Relaxed structures from a DFT study of these cases:
- a Si vacancy with added 2 H near the interface of Si4O5N2 on Si(001)
- a Si vacancy near the interface of Si4O5N2 on Si(001)

They can include metastable forms and reference structures, such as a clean host or a free molecule. Learned potentials proposed many of the starting structures, and made any amorphous part.

A periodic cell (H8N22O54Si153, charge +2), relaxed in r2SCAN:
237
Lattice="11.5491 0 0 0 11.5491 0 -0.5436 -0.5228 28.8671" pbc="T T T"
O 10.908 7.28 0.105
O 0.405 11.36 0.342
O 3.31 11.337 0.367
Si 9.297 3.835 0.521
Si 10.305 11.414 0.503
O 5.156 6.033 0.612
Si 4.958 11.267 0.617
Si 2.183 3.577 0.666
Si 4.59 7.549 0.657
Si 5.166 3.287 0.809
Si 9.476 7.446 0.956
Si 2.289 7.604 1.022
Si 1.853 11.369 1.148
Si 9.573 1.8 1.819
O 5.575 8.092 1.843
Si 5.485 5.237 2.042
Si 9.565 9.568 1.97
Si 5.501 1.477 2.149
Si 1.817 5.546 2.058
Si 9.412 5.518 2.199
Si 1.852 1.851 2.276
Si 5.556 9.674 2.307
Si 1.838 9.425 2.414
Si 7.603 1.74 3.275
Si 11.362 1.878 3.425
Si 7.425 5.605 3.406
Si 11.417 5.572 3.43
Si 7.638 9.669 3.412
Si 3.677 5.567 3.528
Si 11.348 9.48 3.526
Si 3.723 1.736 3.653
Si 3.709 9.586 3.768
Si 7.529 7.616 4.712
Si 11.388 -0.083 4.814
Si 7.612 -0.045 4.845
Si 7.527 3.672 4.756
Si 11.387 7.513 4.826
Si 11.402 3.727 4.881
Si 3.736 7.521 4.902
Si 3.732 3.701 4.953
Si 3.685 -0.087 5.099
Si 9.436 7.561 6.144
Si 9.503 -0.071 6.222
Si 9.446 3.731 6.183
Si 1.765 7.56 6.2
Si 5.679 7.58 6.208
Si 1.695 -0.081 6.284
Si 5.703 -0.081 6.277
Si 1.771 3.709 6.257
Si 5.682 3.699 6.251
Si 9.488 9.503 7.524
Si 1.76 1.816 7.649
Si 9.502 1.832 7.598
Si 1.78 5.656 7.601
Si 5.686 5.657 7.588
Si 9.464 5.662 7.556
Si 1.752 9.496 7.561
Si 5.669 9.505 7.588
Si 5.683 1.816 7.666
Si 3.731 5.676 8.943
Si -0.157 9.518 8.925
Si 3.69 9.527 8.896
Si 7.597 9.517 8.94
Si -0.149 1.827 8.998
Si 3.709 1.807 8.968
Si 7.62 1.823 9.009
Si -0.159 5.68 8.95
Si 7.586 5.679 8.973
Si -0.129 -0.128 10.329
Si 3.693 -0.131 10.306
Si 7.609 -0.127 10.34
Si 3.711 3.74 10.312
Si -0.13 3.753 10.329
Si 7.626 3.766 10.344
Si -0.125 7.625 10.307
Si 3.702 7.632 10.286
Si 7.613 7.614 10.321
Si 5.63 -0.115 11.635
Si 5.663 3.736 11.633
Si 5.645 7.697 11.615
Si 1.788 -0.131 11.717
Si 9.528 -0.138 11.733
Si 1.784 3.749 11.702
Si 9.543 3.778 11.74
Si 1.787 7.616 11.699
Si 9.536 7.644 11.708
Si 5.628 5.734 12.85
Si 5.605 1.796 12.99
Si 9.473 1.809 13.049
Si 1.756 1.81 13.064
Si 1.794 5.682 13.055
Si 9.689 5.742 13.064
Si 1.839 9.509 13.129
Si 5.698 9.583 13.069
Si 9.548 9.51 13.169
Si 7.604 5.812 14.077
Si 3.778 5.718 14.298
Si 7.509 1.733 14.378
Si -0.19 1.783 14.443
Si 3.706 1.859 14.394
Si 3.809 9.543 14.465
Si 7.594 9.662 14.527
Si 0.011 5.71 14.647
Si -0.061 9.461 14.569
Si 7.319 3.863 15.257
Si 7.56 7.593 15.599
Si 3.65 3.83 15.701
Si -0.219 -0.134 15.828
Si 3.737 -0.044 15.764
Si 3.92 7.568 15.758
Si -0.265 3.636 15.873
Si 7.605 0.005 16.069
Si 0.062 7.707 16.192
H 2.696 7.484 16.575
Si 9.021 3.85 16.761
Si 5.634 4.457 16.794
H 1.773 1.731 16.942
Si 5.822 6.807 16.939
Si 9.455 7.135 16.859
Si 1.745 0.239 16.965
Si 1.731 4.13 17.072
Si 5.532 -0.015 17.291
H 1.616 5.597 17.308
N 9.155 5.448 17.363
Si 9.629 -0.079 17.526
O 0.886 8.122 17.629
O 8.254 2.766 17.797
O 5.258 10.1 18.096
O 6.004 3.943 18.336
N 5.585 1.326 18.447
O 2.111 3.484 18.517
O 6.18 6.96 18.524
N 9.665 7.561 18.535
O 9.396 10.153 18.451
O 10.141 1.068 18.595
Si 6.844 2.58 18.628
Si 9.518 5.91 18.952
O 3.114 8.689 19.084
Si 1.473 8.408 19.167
Si 1.743 -0.045 19.283
O 10.903 5.2 19.39
Si 4.236 9.861 19.369
Si 9.275 8.898 19.491
N 3.455 -0.146 19.573
Si 4.463 1.254 19.816
N 0.975 9.993 19.825
N 0.963 1.456 19.949
Si 7.013 7.004 19.918
Si 1.888 2.977 20.035
N 7.682 8.603 20.036
Si 10.792 1.295 20.089
O 7.335 2.277 20.127
N 8.313 5.817 20.125
O 1.099 7.076 20.125
N 3.421 2.459 20.623
Si 0.314 5.662 20.619
O 5.206 9.535 20.637
O 1.275 4.317 20.839
O 10.27 9.017 20.811
O 7.392 11.168 20.752
O 10.082 2.489 20.923
O 10.535 -0.021 20.985
H 6.003 6.783 20.951
Si 6.8 9.678 21.012
Si -0.154 10.165 21.133
Si 6.972 1.119 21.235
N 5.294 1.075 21.363
Si 8.93 5.608 21.718
N 10.695 5.874 21.93
H 2.845 0.456 22.12
Si 3.818 1.55 22.105
Si 9.175 2.64 22.284
O 8.552 4.129 22.255
O 7.947 1.576 22.443
O 8.041 6.703 22.521
O 7.078 9.246 22.564
O 0.629 10.306 22.566
Si 7.134 7.794 23.289
O 5.572 7.33 23.378
O 10.092 2.448 23.589
H 1.302 4.834 23.635
Si 10.924 6.174 23.631
O 3.9 2.018 23.665
O 10.75 7.761 23.983
Si 1.006 10.844 24.085
H 7.005 4.398 24.304
N 0.817 5.471 24.253
O 3.187 8.076 24.339
O 2.495 -0.106 24.389
O 9.613 5.555 24.396
O 0.007 0.498 24.483
Si 4.657 7.487 24.698
Si 3.551 1.008 24.93
Si 10.493 1.627 24.913
N 7.786 7.755 24.879
N 7.067 4.958 25.144
N 0.847 9.46 25.08
Si 8.349 6.091 25.266
Si 10.871 8.736 25.279
O 4.9 0.26 25.427
O 4.543 6.021 25.42
O 9.757 9.894 25.417
Si 2.154 8.481 25.541
O 9.233 0.908 25.639
N 5.342 8.622 25.808
Si 1.311 5.528 25.912
O -0.444 2.699 25.954
Si 7.028 8.832 26.008
N 7.259 10.554 26.028
O 3.01 1.912 26.164
Si 5.705 5.141 26.164
O 1.784 7.047 26.212
Si 8.894 10.997 26.244
O 2.429 4.434 26.353
Si 5.924 -0.078 26.65
O 10.863 7.875 26.645
O 2.911 9.354 26.669
N 5.069 3.664 26.788
N 8.837 6.148 26.897
Si 3.373 3.277 26.99
N -0.035 5.219 26.954
Si 4.421 9.105 27.159
O 6.484 1.297 27.312
Si -0.412 3.577 27.301
O 6.271 6.015 27.425
Si 10.432 6.485 27.362
O 7.43 8.374 27.526
O 9.231 10.972 27.844
Si 6.05 2.75 27.918
Si 7.609 6.79 27.912
N 5.075 10.544 27.877
O 9.803 3.525 28.187
O 4.379 7.907 28.232
O 0.655 2.849 28.269
O 7.37 3.457 28.535
H 1.199 7.321 28.544
N 3.16 3.002 28.727

A periodic cell (H8N22O54Si153, charge +2), relaxed in r2SCAN:
237
Lattice="11.5491 0 0 0 11.5491 0 -0.5436 -0.5228 28.8671" pbc="T T T"
O 10.904 7.292 0.16
O 3.302 11.325 0.336
O 0.39 11.35 0.311
Si 10.294 11.418 0.488
Si 2.194 3.554 0.641
Si 9.289 3.848 0.57
O 5.15 6.02 0.598
Si 4.946 11.251 0.617
Si 4.574 7.532 0.651
Si 5.199 3.281 0.817
Si 9.458 7.444 0.99
Si 2.271 7.589 1.005
Si 1.841 11.351 1.119
Si 9.552 1.79 1.809
O 5.545 8.069 1.849
Si 5.469 5.231 2.038
Si 1.787 5.525 2.019
Si 9.54 9.578 1.953
Si 5.486 1.457 2.135
Si 1.83 1.83 2.235
Si 9.366 5.521 2.231
Si 5.527 9.66 2.291
Si 1.812 9.416 2.381
Si 7.581 1.721 3.261
Si 11.344 1.862 3.405
Si 7.382 5.607 3.419
Si 11.395 5.559 3.416
Si 7.611 9.655 3.389
Si 3.642 5.556 3.501
Si 11.325 9.46 3.505
Si 3.695 1.723 3.624
Si 3.678 9.567 3.742
Si 7.492 3.651 4.733
Si 7.491 7.613 4.702
Si 7.58 -0.064 4.819
Si 11.352 7.5 4.803
Si 11.357 11.451 4.782
Si 3.692 3.683 4.915
Si 11.37 3.707 4.856
Si 3.694 7.508 4.871
Si 3.641 11.45 5.056
Si 9.402 7.535 6.125
Si 9.47 -0.102 6.194
Si 1.737 3.687 6.23
Si 5.641 3.675 6.212
Si 9.408 3.706 6.159
Si 1.729 7.537 6.177
Si 5.636 7.559 6.179
Si 5.66 11.432 6.227
Si 1.659 -0.108 6.251
Si 5.64 5.629 7.547
Si 9.417 5.635 7.534
Si 1.705 9.477 7.526
Si 5.614 9.482 7.549
Si 9.445 9.477 7.503
Si 1.718 1.789 7.609
Si 5.625 1.777 7.602
Si 9.455 1.801 7.572
Si 1.74 5.633 7.569
Si 3.673 1.765 8.916
Si 3.691 5.638 8.906
Si 7.529 5.637 8.939
Si 11.35 5.641 8.916
Si 3.643 9.501 8.86
Si 7.538 9.488 8.902
Si 11.354 9.491 8.894
Si 7.543 1.776 8.953
Si 11.359 1.79 8.96
Si 3.656 7.602 10.239
Si -0.177 -0.157 10.301
Si 3.65 -0.161 10.267
Si 7.523 -0.165 10.305
Si -0.17 3.714 10.29
Si 3.679 3.689 10.256
Si 7.532 3.71 10.291
Si -0.174 7.593 10.261
Si 7.531 7.579 10.278
Si 5.56 -0.141 11.632
Si 1.768 3.668 11.636
Si 5.59 3.688 11.623
Si 9.457 3.661 11.635
Si 1.745 7.571 11.641
Si 9.468 7.612 11.626
Si 5.572 7.669 11.6
Si 1.758 -0.153 11.672
Si 9.454 -0.142 11.666
Si 5.545 5.703 12.833
Si 9.509 5.644 12.88
Si 5.562 1.759 13.002
Si 9.428 1.761 13.044
Si 1.774 5.609 12.953
Si 1.734 1.765 13.055
Si 1.808 9.472 13.053
Si 5.631 9.542 13.075
Si 9.422 9.495 13.06
Si 7.512 5.77 14.042
Si -0.142 5.401 14.312
Si 3.689 5.676 14.328
Si -0.207 1.683 14.421
Si 7.469 1.727 14.376
Si 3.671 1.814 14.412
Si -0.143 9.477 14.38
Si 3.713 9.544 14.496
Si 7.542 9.656 14.517
Si 7.303 3.858 15.288
Si 11.177 7.412 15.385
Si 7.469 7.564 15.549
Si 3.611 3.783 15.736
Si 3.956 7.551 15.72
Si -0.202 -0.228 15.832
Si 3.717 -0.06 15.832
Si 11.242 3.538 15.853
Si 7.611 0.005 16.068
Si 9.028 3.848 16.757
Si 5.6 4.414 16.819
Si 9.393 7.079 16.811
H 1.689 1.645 17.029
Si 5.773 6.751 16.99
Si 1.727 0.147 17.059
Si 1.68 4.141 17.059
H 1.556 5.627 17.179
Si 5.566 -0.028 17.313
N 9.243 5.429 17.41
Si 9.663 -0.046 17.501
O 8.283 2.747 17.784
H 0.157 7.939 18.141
O 1.111 8.15 18.118
O 5.342 10.1 18.16
N 5.639 1.336 18.444
O 6.033 3.941 18.359
N 9.814 7.622 18.427
O 10.234 1.105 18.546
O 2.017 3.559 18.545
O 6.312 6.965 18.506
O 9.456 10.205 18.453
Si 6.888 2.582 18.631
Si 9.692 5.969 18.957
Si 1.827 -0.05 19.415
O 11.114 5.38 19.434
O 3.321 8.675 19.381
Si 9.371 8.931 19.452
Si 4.381 9.91 19.487
N 3.551 -0.115 19.598
Si 1.713 8.434 19.61
Si 4.533 1.296 19.821
Si 7.132 7.03 19.916
N 1.024 1.466 19.999
N 7.787 8.634 20.016
Si 10.845 1.315 20.064
O 7.399 2.297 20.125
Si 1.925 2.999 20.065
N 8.48 5.899 20.125
N 1.18 10.034 20.14
O 1.312 7.101 20.542
N 3.48 2.491 20.608
O 5.363 9.625 20.741
O 7.517 -0.337 20.781
Si 0.439 5.69 20.781
O 10.371 9.024 20.768
O 10.543 -0.009 20.93
O 10.133 2.512 20.895
O 1.335 4.297 20.943
H 6.111 6.791 20.932
Si 6.962 9.715 21.051
Si 7.044 1.153 21.249
Si -0.133 10.215 21.233
N 5.366 1.123 21.364
Si 9.014 5.633 21.745
N 10.755 5.869 22.01
H 2.916 0.477 22.11
Si 3.882 1.579 22.107
O 8.613 4.146 22.234
Si 9.247 2.663 22.274
O 8.008 1.617 22.457
O 8.085 6.703 22.53
O 7.256 9.258 22.586
O 0.476 10.4 22.724
Si 7.205 7.806 23.316
O 5.623 7.402 23.367
O 10.183 2.439 23.56
O 3.945 2.035 23.666
Si 10.966 6.166 23.709
H 1.232 4.699 23.753
O 10.81 7.75 24.062
Si 0.992 10.904 24.207
H 7.06 4.38 24.326
N 0.859 5.46 24.308
O 3.216 8.093 24.342
O 2.509 -0.072 24.386
O 9.636 5.543 24.427
O 0.063 0.579 24.69
Si 4.692 7.504 24.69
Si 3.575 1.03 24.936
N 7.83 7.747 24.909
Si 10.472 1.68 24.957
N 7.101 4.952 25.158
N 0.871 9.489 25.151
Si 8.379 6.082 25.306
Si 10.899 8.757 25.341
O 4.91 0.263 25.433
O 4.584 6.021 25.378
O 9.781 9.919 25.418
O 9.186 0.928 25.592
Si 2.191 8.505 25.554
N 5.373 8.612 25.82
O 10.953 2.812 25.99
Si 1.346 5.551 25.965
Si 7.055 8.828 26.028
N 7.267 10.549 26.022
O 3.022 1.943 26.151
Si 5.725 5.141 26.16
O 1.803 7.078 26.222
Si 8.893 11.018 26.23
O 2.471 4.467 26.397
Si 5.934 -0.085 26.657
O 10.864 7.917 26.717
O 2.957 9.377 26.669
N 5.094 3.667 26.79
N 8.865 6.146 26.933
Si 3.399 3.286 27.01
N 0.005 5.263 27.014
Si 4.455 9.097 27.172
O 6.493 1.292 27.309
Si -0.403 3.63 27.358
O 6.285 6.026 27.414
Si 10.451 6.512 27.42
O 7.454 8.375 27.545
O 9.227 11.016 27.825
Si 6.082 2.752 27.916
Si 7.619 6.788 27.933
N 5.101 10.534 27.887
O 0.723 2.828 28.19
O 4.384 7.889 28.229
O 9.908 3.623 28.367
O 7.436 3.447 28.466
H 1.198 7.32 28.524
N 3.191 2.987 28.733

A periodic cell (H8N22O54Si153, charge +1, net moment 1 μB), relaxed in r2SCAN:
237
Lattice="11.5491 0 0 0 11.5491 0 -0.5436 -0.5228 28.8671" pbc="T T T"
O 10.921 7.305 0.144
O 0.398 11.332 0.304
O 3.314 11.312 0.337
Si 10.302 11.419 0.479
Si 2.206 3.551 0.609
Si 9.308 3.854 0.571
O 5.175 6.018 0.59
Si 4.59 7.527 0.643
Si 4.96 11.252 0.617
Si 5.215 3.287 0.798
Si 9.475 7.438 0.978
Si 2.285 7.573 0.998
Si 1.85 11.336 1.114
Si 9.563 1.785 1.805
O 5.563 8.066 1.836
Si 9.545 9.568 1.947
Si 5.482 5.227 2.034
Si 1.793 5.509 2.007
Si 5.495 1.462 2.124
Si 1.837 1.825 2.214
Si 9.37 5.519 2.232
Si 5.538 9.652 2.293
Si 1.819 9.397 2.376
Si 7.589 1.704 3.258
Si 11.356 1.841 3.399
Si 11.403 5.536 3.414
Si 7.39 5.59 3.425
Si 7.62 9.635 3.393
Si 3.646 5.532 3.49
Si 11.332 9.436 3.5
Si 3.697 1.706 3.61
Si 3.685 9.541 3.738
Si 7.498 3.629 4.735
Si 7.496 7.591 4.712
Si 7.584 -0.084 4.819
Si 11.355 7.473 4.805
Si 11.362 11.424 4.778
Si 3.695 3.662 4.909
Si 11.377 3.683 4.854
Si 3.698 7.48 4.871
Si 3.642 11.426 5.044
Si 9.406 7.496 6.134
Si 5.64 3.639 6.21
Si 1.743 3.652 6.229
Si 9.416 3.669 6.16
Si 1.732 7.5 6.18
Si 5.636 7.521 6.186
Si 1.666 11.406 6.246
Si 5.657 11.399 6.22
Si 9.476 11.414 6.192
Si 9.415 5.59 7.545
Si 1.71 9.441 7.527
Si 5.612 9.448 7.548
Si 9.445 9.441 7.503
Si 5.62 1.739 7.595
Si 1.721 1.751 7.607
Si 9.455 1.764 7.57
Si 1.74 5.593 7.575
Si 5.64 5.587 7.556
Si 3.671 1.718 8.92
Si 7.536 1.723 8.94
Si 3.69 5.592 8.918
Si 11.351 5.591 8.928
Si 7.537 9.434 8.899
Si 11.356 9.443 8.895
Si 3.644 9.455 8.867
Si 11.364 1.74 8.956
Si 7.526 5.572 8.957
Si 3.673 3.637 10.268
Si 7.513 3.626 10.305
Si -0.176 3.652 10.297
Si -0.176 7.546 10.27
Si 7.521 7.526 10.276
Si 3.65 7.554 10.253
Si -0.171 11.344 10.301
Si 3.651 11.342 10.275
Si 7.527 11.341 10.291
Si 9.447 3.584 11.637
Si 9.455 7.547 11.622
Si 5.572 7.599 11.611
Si 5.572 11.332 11.627
Si 1.763 3.613 11.651
Si 5.574 3.616 11.656
Si 1.74 7.52 11.661
Si 1.758 11.325 11.688
Si 9.451 11.332 11.657
Si 5.508 5.636 12.863
Si 9.496 5.562 12.855
Si 5.542 1.659 13.025
Si 1.743 5.547 12.971
Si 1.744 1.698 13.063
Si 9.445 1.673 13.053
Si 1.798 9.416 13.093
Si 9.43 9.441 13.054
Si 5.616 9.485 13.079
Si 7.512 5.744 14.026
Si -0.201 5.404 14.291
Si 3.659 5.608 14.34
Si 7.473 1.681 14.369
Si -0.186 9.37 14.39
Si -0.18 1.61 14.453
Si 3.652 1.664 14.47
Si 3.738 9.429 14.511
Si 7.539 9.615 14.5
Si 7.321 3.822 15.255
Si 7.524 7.536 15.55
Si -0.185 7.339 15.554
Si 3.674 3.69 15.711
Si 11.24 3.533 15.801
Si 3.858 7.453 15.826
Si 3.606 -0.238 15.944
Si -0.189 11.216 15.856
Si 7.587 -0.022 16.058
H 0.92 7.179 16.518
Si 9.043 3.855 16.735
Si 5.645 4.427 16.798
Si 9.437 7.104 16.771
H 2.728 7.366 16.774
Si 5.831 6.779 16.933
Si 1.748 3.247 16.982
H 1.786 1.743 17.053
Si 5.541 -0.027 17.331
Si 1.615 10.742 17.284
N 9.205 5.439 17.374
Si 9.656 -0.034 17.485
O 8.305 2.752 17.763
O 1.435 9.134 17.874
O 6.07 3.978 18.349
O 5.385 10.154 18.271
N 5.641 1.386 18.42
N 9.734 7.643 18.421
O 10.248 1.136 18.513
O 2.001 3.767 18.517
O 6.285 6.998 18.493
O 9.424 10.253 18.473
Si 6.91 2.61 18.604
Si 9.618 5.997 18.916
O 11.025 5.359 19.389
Si 9.355 8.959 19.441
Si 1.823 0.081 19.454
Si 1.726 8.721 19.467
O 3.366 8.765 19.542
N 3.555 -0.006 19.619
Si 4.406 10.012 19.585
Si 4.544 1.401 19.8
N 1.031 1.621 19.94
Si 7.098 7.087 19.898
Si 10.849 1.408 20.02
Si 1.943 3.16 20.031
N 7.767 8.687 20.04
O 7.424 2.337 20.1
N 8.433 5.936 20.117
O 1.18 7.272 20.111
N 1.203 10.183 20.262
N 3.489 2.614 20.588
Si 0.417 5.838 20.62
O 7.542 -0.267 20.831
O 10.35 9.126 20.764
O 10.563 0.115 20.938
O 10.136 2.603 20.856
O 1.386 4.501 20.877
H 6.087 6.86 20.93
O 5.377 9.755 20.854
Si 6.988 9.782 21.091
Si 7.055 1.23 21.248
N 5.373 1.236 21.349
Si -0.166 10.31 21.262
Si 9.042 5.714 21.706
N 10.796 6.008 21.937
H 2.889 0.608 22.087
Si 3.886 1.683 22.085
Si 9.281 2.729 22.254
O 8.696 4.231 22.252
O 8.008 1.727 22.454
O 8.119 6.762 22.529
O 7.306 9.323 22.625
O 0.371 10.482 22.789
Si 7.241 7.858 23.314
O 5.657 7.453 23.361
O 10.226 2.433 23.526
H 1.395 4.913 23.646
O 3.971 2.087 23.663
Si 11.004 6.24 23.652
O 10.834 7.817 24.034
Si 0.987 10.957 24.233
H 7.094 4.421 24.284
N 0.881 5.515 24.276
O 3.24 8.117 24.339
O 2.516 -0.03 24.355
O 9.692 5.606 24.401
Si 4.72 7.53 24.678
O 0.098 0.634 24.789
Si 3.591 1.061 24.913
N 7.858 7.774 24.911
Si 10.469 1.715 24.952
N 7.143 4.973 25.13
N 0.898 9.527 25.162
O 4.621 6.036 25.346
Si 8.42 6.111 25.278
Si 10.921 8.796 25.329
O 4.914 0.275 25.423
O 9.803 9.955 25.416
Si 2.214 8.533 25.55
O 9.174 0.953 25.564
N 5.396 8.623 25.824
Si 1.366 5.581 25.937
O 10.882 2.872 25.988
Si 7.078 8.842 26.031
N 7.279 10.563 26.022
O 3.041 1.967 26.135
Si 5.762 5.156 26.129
O 1.832 7.104 26.22
Si 8.902 11.047 26.219
O 2.496 4.496 26.367
Si 5.938 -0.074 26.647
O 10.881 7.942 26.699
O 2.983 9.4 26.665
N 5.12 3.687 26.769
N 8.892 6.158 26.912
Si 3.421 3.313 26.986
N 0.029 5.291 26.991
Si 4.475 9.104 27.173
O 6.498 1.304 27.293
Si -0.394 3.665 27.351
O 6.311 6.035 27.393
Si 10.474 6.537 27.401
O 7.478 8.384 27.547
O 9.242 -0.499 27.816
Si 6.104 2.767 27.898
Si 7.646 6.791 27.916
N 5.119 10.542 27.887
O 0.748 2.843 28.142
O 4.394 7.89 28.222
O 7.476 3.441 28.433
O 9.958 3.675 28.414
H 1.22 7.305 28.514
N 3.21 3.002 28.711

A periodic cell (H8N22O54Si153, charge +1, net moment 1 μB), relaxed in r2SCAN:
237
Lattice="11.5491 0 0 0 11.5491 0 -0.5436 -0.5228 28.8671" pbc="T T T"
O 10.919 7.311 0.153
O 3.314 11.325 0.312
O 0.404 11.351 0.29
Si 10.309 11.423 0.482
Si 2.2 3.562 0.643
Si 9.305 3.853 0.579
O 5.167 6.025 0.586
Si 4.587 7.535 0.64
Si 4.956 11.251 0.614
Si 5.208 3.288 0.827
Si 9.474 7.454 0.993
Si 2.284 7.589 0.995
Si 1.855 11.351 1.107
Si 9.564 1.789 1.804
O 5.562 8.072 1.833
Si 5.481 5.24 2.033
Si 1.793 5.529 2.004
Si 9.552 9.585 1.95
Si 5.491 1.455 2.128
Si 1.841 1.826 2.219
Si 9.378 5.527 2.229
Si 5.538 9.663 2.278
Si 1.822 9.42 2.361
Si 7.586 1.718 3.259
Si 11.358 1.854 3.401
Si 7.391 5.61 3.417
Si 11.409 5.56 3.415
Si 7.617 9.656 3.387
Si 3.648 5.558 3.488
Si 11.342 9.453 3.498
Si 3.699 1.719 3.619
Si 3.689 9.56 3.725
Si 7.498 3.649 4.727
Si 7.497 7.612 4.702
Si 7.577 -0.064 4.822
Si 11.384 3.702 4.845
Si 11.359 7.496 4.799
Si 11.364 11.442 4.772
Si 3.699 3.685 4.898
Si 3.697 7.507 4.858
Si 3.64 11.44 5.038
Si 9.421 3.699 6.148
Si 9.412 7.526 6.123
Si 9.479 -0.112 6.186
Si 1.75 3.679 6.223
Si 5.639 3.673 6.204
Si 1.738 7.526 6.175
Si 5.633 7.55 6.175
Si 1.669 11.424 6.242
Si 5.645 11.423 6.226
Si 5.64 5.623 7.547
Si 9.421 5.625 7.529
Si 1.713 9.463 7.525
Si 5.611 9.467 7.548
Si 9.449 9.466 7.497
Si 1.73 1.773 7.593
Si 5.603 1.776 7.59
Si 9.461 1.794 7.557
Si 1.746 5.622 7.569
Si -0.169 1.777 8.94
Si 3.658 1.771 8.938
Si 7.53 1.755 8.908
Si 3.691 5.631 8.92
Si 7.532 5.62 8.932
Si 11.356 5.627 8.916
Si 3.645 9.484 8.873
Si 7.541 9.458 8.892
Si 11.363 9.472 8.891
Si 7.501 3.668 10.247
Si -0.151 -0.168 10.284
Si 3.681 -0.171 10.273
Si 7.538 -0.174 10.261
Si -0.172 3.689 10.281
Si 3.635 3.699 10.3
Si -0.174 7.578 10.269
Si 3.652 7.587 10.269
Si 7.534 7.556 10.284
Si 5.611 -0.183 11.626
Si 9.464 -0.183 11.616
Si 9.426 3.593 11.563
Si 5.584 3.667 11.613
Si 5.581 7.635 11.616
Si 9.473 7.56 11.633
Si 1.783 -0.161 11.667
Si 1.709 3.737 11.713
Si 1.73 7.572 11.676
Si 9.458 5.528 12.807
Si 5.471 5.658 12.845
Si 5.615 1.725 12.983
Si 9.424 1.709 12.999
Si 1.757 1.768 13.037
Si 9.472 9.485 13.032
Si 1.642 5.684 13.111
Si 1.841 9.476 13.082
Si 5.68 9.519 13.09
Si 7.48 5.709 13.974
Si 3.644 5.696 14.349
Si -0.138 9.529 14.327
Si -0.202 1.647 14.355
Si 7.51 1.679 14.391
Si 3.72 1.797 14.369
Si 11.173 5.431 14.413
Si 3.784 9.488 14.488
Si 7.625 9.578 14.511
Si 7.382 3.821 15.283
Si 7.87 7.459 15.487
Si 3.731 3.762 15.711
Si -0.24 -0.21 15.819
Si 3.761 -0.077 15.798
Si 11.211 3.467 15.789
Si 4.038 7.527 15.804
Si 7.628 -0.059 16.082
Si 10.043 6.634 16.104
Si 9.081 3.843 16.804
Si 5.713 4.455 16.809
H 2.971 7.451 16.834
Si 1.753 3.398 16.939
Si 6.077 6.803 16.858
Si 1.741 0.087 16.996
H 1.762 1.722 16.961
H 11.017 9.499 17.081
Si 5.578 -0.029 17.323
N 9.422 5.461 17.343
Si 11.17 8.108 17.506
Si 9.642 -0.045 17.575
O 8.31 2.783 17.841
O 1.146 8.048 18.116
O 5.324 10.121 18.2
N 5.642 1.351 18.45
O 6.054 3.968 18.372
O 6.38 7.026 18.448
O 2.001 3.654 18.52
O 10.254 1.147 18.56
Si 6.894 2.603 18.647
O 9.397 10.311 18.662
N 10.038 7.76 18.754
Si 9.737 6.075 18.897
Si 1.812 -0.009 19.387
O 11.125 5.385 19.409
O 3.29 8.713 19.434
Si 4.361 9.937 19.518
N 3.526 -0.085 19.614
Si 1.685 8.446 19.608
Si 9.365 9.023 19.67
Si 4.536 1.318 19.824
N 1.043 1.53 19.941
Si 7.138 7.037 19.88
Si 10.859 1.399 20.066
O 7.392 2.301 20.142
Si 1.945 3.055 20.053
N 8.497 5.92 20.051
N 7.765 8.643 20.098
N 1.091 10.064 20.062
N 3.496 2.54 20.592
O 1.295 7.139 20.557
O 7.497 -0.329 20.845
Si 0.426 5.716 20.756
O 5.327 9.657 20.784
O 10.144 2.601 20.884
O 1.358 4.339 20.928
H 6.097 6.737 20.863
O 10.609 0.128 21.013
O 10.277 9.2 21.039
Si 6.922 9.727 21.108
Si 7.038 1.172 21.276
Si -0.116 10.318 21.29
N 5.354 1.146 21.375
Si 9.015 5.664 21.684
N 10.752 5.887 21.989
H 2.872 0.568 22.117
Si 3.878 1.633 22.111
O 8.6 4.189 22.212
Si 9.25 2.712 22.267
O 8.015 1.66 22.464
O 8.095 6.739 22.479
O 7.207 9.281 22.645
O 0.618 10.484 22.716
Si 7.209 7.8 23.314
O 5.635 7.366 23.365
O 10.191 2.472 23.549
O 3.967 2.08 23.671
H 1.213 4.684 23.748
Si 10.969 6.178 23.691
O 10.84 7.762 24.052
Si 1.042 10.948 24.232
H 7.07 4.39 24.323
N 0.86 5.461 24.291
O 3.234 8.096 24.328
O 2.556 -0.039 24.414
O 9.64 5.56 24.412
O 0.09 0.616 24.687
Si 4.706 7.5 24.687
Si 3.616 1.072 24.948
Si 10.482 1.706 24.947
N 7.845 7.746 24.901
N 0.892 9.513 25.141
N 7.114 4.958 25.158
Si 8.393 6.087 25.307
Si 10.92 8.773 25.329
O 4.956 0.307 25.428
O 4.595 6.024 25.388
O 9.802 9.935 25.397
Si 2.208 8.515 25.538
O 9.202 0.936 25.571
N 5.391 8.619 25.805
O 10.952 2.837 25.985
Si 1.353 5.558 25.951
Si 7.072 8.835 26.018
N 7.286 10.557 26.014
O 3.044 1.968 26.159
Si 5.742 5.147 26.166
O 1.803 7.09 26.193
Si 8.912 11.028 26.22
O 2.485 4.484 26.388
Si 5.959 -0.073 26.662
O 10.876 7.934 26.705
O 2.977 9.382 26.652
N 5.111 3.676 26.797
N 8.883 6.155 26.93
Si 3.414 3.311 27.025
N 0.016 5.277 27.006
Si 4.474 9.102 27.163
O 6.518 1.3 27.322
Si -0.391 3.644 27.36
O 6.306 6.038 27.411
Si 10.468 6.53 27.416
O 7.473 8.384 27.533
O 9.248 11.026 27.811
Si 6.097 2.759 27.931
Si 7.639 6.799 27.935
N 5.117 10.54 27.875
O 0.743 2.84 28.174
O 4.397 7.889 28.211
O 9.924 3.634 28.371
O 7.454 3.458 28.467
H 1.222 7.314 28.507
N 3.202 3.005 28.738
